Calculated properties

Compound; Space group; System; Method; Volume [Å³ per atom]
SnTeO4F2; P21, #4; no spin; r2SCAN+rVV10; 12.1